Q: What does RPBE ΔSCF on r2SCAN+rVV10 geometries give for an O atom (bonded to V) of gaseous triisopropoxooxovanadium (VO(OiPr)3) (isolated gas-phase molecule) (remark: its lab check passed, but lacked some of these elements)?
A: The O 1s XPS binding energy on the vacuum scale with single-line experimental calibration is 536.29 eV and the O 1s core-level shift with respect to O bound to 2 H atoms in gaseous H2O is -3.61 eV.

Q: What does HSE06 ΔSCF on r2SCAN+rVV10 geometries give for an O atom (in CH3Cl2HfO; bonded to C and Hf; accepting an H bond from O) of the adsorbed product of the step O-HfCl3* + MeOH → O-HfCl2(OMe)* + HCl (earlier: HfCl4 binds at O-H and loses Cl as HCl) on α-cristobalite SiO2(101) with 4.9 single silanols per nm² (coverage 0.61 per nm²) (remark: its lab check passed, but had no case like this; the product may have lower forms)?
A: The O 1s core-level binding energy (CLBE, from the surface's pre-adsorption vacuum level, aligned to one measured peak) is 537.41 eV and the O 1s BE shift from the substrate signal is -0.55 eV.

Q: What does HSE06 ΔSCF on r2SCAN+rVV10 geometries give for a surface O atom (bonded to 2 H and 2 Al; donating 3 H bonds to O; level with the adsorbate-free surface's top heavy atom) beside reacted hexafluoroacetylacetone (enol) (split into C5HF6O2 (with no bond to the surface) and H (on O)) on α-Al2O3 (0001) (hydroxylated, bridging OH: 15.3 nm⁻²) (adsorbed at an areal density of 0.73/nm²) (remark: its lab check passed, but had no case like this; other products may be lower)?
A: The O 1s core-level binding energy (CLBE, from the surface's pre-adsorption vacuum level, aligned to one measured peak) is 537.62 eV and the O 1s BE shift from the substrate signal is 3.46 eV.

Task: estimate the PBEsol ΔSCF on r2SCAN+rVV10 geometries result for a surface O atom (bonded to 2 H and Hf; donating an H bond to O; 0.1 Å above the adsorbate-free surface's top heavy atom) beside reacted hexafluoroacetylacetone (enol) (split into C5HF6O2 (on Hf) and H (on O)) on hydroxylated m-HfO2(-111) slab with 2.3 singly coordinated and 2.3 bridge-bonded OH groups per nm² of surface (adsorbed at an areal density of 0.76/nm²) (remark: its lab check passed, but had no case like this; other products may be lower).
Answer: O 1s core-level binding energy (CLBE, from the surface's pre-adsorption vacuum level, aligned to one measured peak) 538.61 eV and O 1s BE shift from the substrate signal 3.26 eV

Q: What does r2SCAN ΔSCF on r2SCAN+rVV10 geometries give for an O atom (bonded to H, and to Si of the surface) of intact adsorbed OH on clean NiSi(010) surface (indexed in Pnma with b as the shortest axis) (adsorbed at an areal density of 0.89/nm²) (remark: its lab check passed, but had no case like this; the thin slab distorts; the surface is metastable, as it has a lower form)?
A: The E_B(O 1s) (E_F = 0, calibrated to one experimental line) is 531.48 eV.

Task: estimate the r2SCAN ΔSCF on r2SCAN+rVV10 geometries result for an O atom (bonded to C, and to Si of the surface; accepting an H bond from O) of intact adsorbed acetylacetone (enol) on CoSi2(111) without adsorbates, its outer trilayer consisting of one Co plane between two Si planes (adsorbed at an areal density of 0.91/nm²) (remark: its lab check passed, but had no case like this).
Answer: E_B(O 1s) (E_F = 0, calibrated to one experimental line) 531.19 eV

Task: estimate the r2SCAN ΔSCF on r2SCAN+rVV10 geometries result for an O atom (in C4H12HfO4; bonded to C and Hf, and to Si of the surface; one of 2 alike) of reacted Hf(OMe)4 (turned into C4H12Cl2HfO4 (with Cl2 from the slab, on Si)) on Si(100)-(2×1) with two Cl atoms per dimer, one at each end (adsorbed at an areal density of 0.85/nm²) (remark: its lab check passed, but had no case like this; other products may be lower).
Answer: O 1s core-level binding energy (CLBE, from the surface's pre-adsorption vacuum level, aligned to one measured peak) 537.91 eV

Task: estimate the r2SCAN ΔSCF on r2SCAN+rVV10 geometries result for an O atom (in CO; bonded to C) of reacted tricarbonyl(2,3-dimethylbutadiene)ruthenium (split into C8H10O2Ru (on Al and Ru) and CO (on Ru)) on bare (110) face of RuAl (adsorbed at an areal density of 1.00/nm²) (remark: its lab check passed, but had no case like this; other products may be lower).
Answer: E_B(O 1s) (E_F = 0, calibrated to one experimental line) 530.69 eV

Q: What does r2SCAN ΔSCF on r2SCAN+rVV10 geometries give for a surface O atom (bonded to 2 Ga, and to Al of the adsorbate; 0.4 Å below the adsorbate-free surface's top heavy atom) beside intact adsorbed AlMe2(OiPr) on bare a-InGaZnO4 surface (adsorbed at an areal density of 0.86/nm²) (remark: its lab check passed, but had no case like this; one small patch, and a learned potential made the glass)?
A: The O 1s core-level binding energy (CLBE, from the surface's pre-adsorption vacuum level, aligned to one measured peak) is 537.17 eV, the O 1s BE shift from the substrate signal is 1.14 eV, the initial-state contribution to the O 1s core-level shift relative to the substrate peak is 0.64 eV and the final-state (screening) contribution to the O 1s binding energy shift from the substrate line is 0.50 eV.

Q: What does r2SCAN ΔSCF on r2SCAN+rVV10 geometries give for fluorinated rutile TiO2(110), with 5.2 terminal F and 5.2 bridging F per nm² (remark: its lab check passed, but had no case like this; one of several forms of this termination; the surface is metastable, as it has a lower form)?
A: The interior O 1s XPS peak position (ca. 5 Å deep) on a vacuum-referenced binding-energy scale calibrated with one measured line is 537.08 eV.

Task: estimate the HSE06 ΔSCF result for the mean line of the regular O atoms inside the amorphous HfO2 in a stack of amorphous HfO2 on amorphous SiO2 (model 2) (remark: one small model of the interface).
Answer: O 1s peak position (binding energy, amorphous HfO2 VBM at zero, calibrated to one experimental peak) 527.53 eV

Q: What does RPBE ΔSCF on r2SCAN+rVV10 geometries give for a surface O atom (bonded to 3 Ru; level with the surface's top heavy atom; one of 4 alike) of (2×2)-O_hcp/Ru(0001) at θ_O = 0.25?
A: The E_B(O 1s) (E_F = 0, calibrated to one experimental line) is 530.24 eV.

Task: estimate the HSE06 ΔSCF on r2SCAN+rVV10 geometries result for a surface O atom (bonded to H and 2 Zr; 0.3 Å below the surface's top heavy atom; one of 3 alike) of hydroxyl-covered monoclinic ZrO2(-111) with a bridging OH density of 4.5 × 10¹⁴ cm⁻² (remark: its lab check passed, but had no case like this).
Answer: O 1s XPS binding energy on the vacuum scale with single-line experimental calibration 536.23 eV and O 1s BE shift from the substrate signal 1.59 eV

Q: What does r2SCAN ΔSCF on r2SCAN+rVV10 geometries give for an O atom (bonded to C, and to 3 Mo of the surface) of intact adsorbed EtCOOH on clean Mo(110) (adsorbed at an areal density of 0.89/nm²) (remark: its lab check passed, but had no case like this)?
A: The E_B(O 1s) (E_F = 0, calibrated to one experimental line) is 531.76 eV.

Task: estimate the r2SCAN ΔSCF on r2SCAN+rVV10 geometries result for an O atom (in H2O, which has no bond to the surface; bonded to 2 H; accepting an H bond from O) of reacted H2O2 (split into OH (with H from the slab, on Si) and H2O (with no bond to the surface)) on 4H-SiC(0001), with one H on each top Si atom (coverage 1.02 per nm²) (remark: other products may be lower).
Answer: O 1s core-level binding energy (CLBE, from the surface's pre-adsorption vacuum level, aligned to one measured peak) 539.29 eV

Q: What does PBEsol ΔSCF on r2SCAN+rVV10 geometries give for an O atom (in C5HF6O2, which has no bond to the surface; bonded to C; accepting an H bond from O; one of 2 alike) of reacted hexafluoroacetylacetone (enol) (split into C5HF6O2 (with no bond to the surface) and H (on N)) on amorphous Si2N2O with 1.7 NH2, 3.4 OH and 3.4 NH per nm² (adsorbed at an areal density of 0.85/nm²) (remark: its lab check passed, but had no case like this; one small patch, and a learned potential made the glass; the surface is metastable, as it has a lower form; other products may be lower)?
A: The O 1s core-level binding energy (CLBE, from the surface's pre-adsorption vacuum level, aligned to one measured peak) is 535.97 eV and the O 1s BE shift from the substrate signal is -0.37 eV.

Task: estimate the RPBE ΔSCF on r2SCAN+rVV10 geometries result for an O atom (in CHO; bonded to C, and to Ir of the surface) of reacted HCHO (split into CHO (on Ir and O) and H (on Ir)) on Ir(111), with a quarter layer of O in fcc hollows (2×2) (coverage 0.98 per nm²) (remark: other products may be lower).
Answer: E_B(O 1s) (E_F = 0, calibrated to one experimental line) 531.46 eV

Task: estimate the r2SCAN ΔSCF on r2SCAN+rVV10 geometries result for an O atom (bonded to C, and to Ti of the surface) of intact adsorbed CO on clean (001)-oriented C54 TiSi2 surface (adsorbed at an areal density of 0.64/nm²) (remark: its lab check passed, but had no case like this; the thin slab distorts; the surface is metastable, as it has a lower form).
Answer: E_B(O 1s) (E_F = 0, calibrated to one experimental line) 530.59 eV

Q: What does r2SCAN ΔSCF give for an O atom (bonded to 2 Hf at 2.10 to 2.20 Å and 2 Ti at 2.23 to 2.41 Å; 2.3 Å from the defect's centre; 1.5 Å into the orthorhombic Hf0.5Zr0.5O2 from the electrode's outer plane that the polarization points towards) at a Ti vacancy (in the electrode's outer plane that the polarization points towards) in a stack of orthorhombic-phase Hf0.5Zr0.5O2 with TiN(111) top and bottom electrodes and 5.6 O atoms added per nm² (remark: atoms' shifts narrowly missed their lab check; one small model of the interface; the oxide has a head-to-head domain wall; the oxide's binding energies are probably too high)?
A: The E_B(O 1s) relative to E_F, calibrated to one measured peak is 531.32 eV.

Q: What does PBEsol ΔSCF on r2SCAN geometries give for the mean line of the regular O atoms 3 to 5.5 Å from the metal in the orthorhombic Hf0.5Zr0.5O2 in a stack of orthorhombic Hf0.5Zr0.5O2 between W(001) electrodes with 6.0 more O per nm² (remark: one small model of the interface; the stack has a lower, rebuilt form; the oxide's binding energies are probably too high)?
A: The E_B(O 1s) relative to E_F, calibrated to one measured peak is 530.83 eV.

Q: What does PBEsol ΔSCF on r2SCAN+rVV10 geometries give for a surface O atom (bonded to 2 In, and to Hf of the adsorbate; 0.3 Å below the adsorbate-free surface's top heavy atom) beside the adsorbed product of the step O-H* + HfCl4 → O-HfCl3* + HCl on hydroxyl-terminated bixbyite In2O3(111) with 3.4 bridging OH groups per square nanometer (adsorbed at an areal density of 0.56/nm²) (remark: its lab check passed, but had no case like this; the product may have lower forms)?
A: The O 1s core-level binding energy (CLBE, from the surface's pre-adsorption vacuum level, aligned to one measured peak) is 534.84 eV and the O 1s BE shift from the substrate signal is 0.78 eV.

Q: What does PBEsol ΔSCF on r2SCAN geometries give for an O atom (bonded to 1 Al at 1.89 Å, 2 Hf at 2.07 to 2.16 Å and 1 Ti at 2.22 Å; bonded to the added Al; 2.1 Å into the amorphous HfO2 from the electrode's outer plane) at Al on N's site (2.3 Å into the amorphous HfO2 from the electrode's outer plane) in a stack of a-HfO2/a-SiO2 between TiN(001) electrodes with 1.7 extra O atoms per nm² (remark: atoms' shifts narrowly missed their lab check; one small model of the interface; includes a wider rearrangement of the stack; atoms move off their sites; the oxide's binding energies are probably too high)?
A: The E_B(O 1s) relative to E_F, calibrated to one measured peak is 531.85 eV.

Task: estimate the r2SCAN ΔSCF on r2SCAN+rVV10 geometries result for an O atom (in C5HF6O2, which has no bond to the surface; bonded to C; accepting an H bond from N; one of 2 alike) of reacted hexafluoroacetylacetone (enol) (split into C5HF6O2 (with no bond to the surface) and H (on N)) on AlN(0001) with its top Al layer fully capped by NH2 and NH3 in a 3:1 ratio (adsorbed at an areal density of 1.00/nm²) (remark: its lab check passed, but had no case like this; the slab has an unscreened polarization field; the slab's own field lowers the top's lines by roughly 0.55 eV against the substrate's; other products may be lower).
Answer: O 1s core-level binding energy (CLBE, from the surface's pre-adsorption vacuum level, aligned to one measured peak) 534.94 eV

Task: estimate the PBEsol ΔSCF on r2SCAN+rVV10 geometries result for a surface O atom (bonded to H and 2 Zn; accepting an H bond from O; 0.1 Å above the adsorbate-free surface's top heavy atom) beside reacted HF (split into F (on Zn) and H (on O)) on hydroxylated wurtzite ZnO(0001) surface with 5.6 OH per nm² in bridge sites (adsorbed at an areal density of 0.92/nm²) (remark: its lab check passed, but had no case like this; the slab has an unscreened polarization field; the slab's own field lowers the top's lines by roughly 0.2 eV against the substrate's; other products may be lower).
Answer: O 1s core-level binding energy (CLBE, from the surface's pre-adsorption vacuum level, aligned to one measured peak) 534.80 eV and O 1s BE shift from the substrate signal 1.27 eV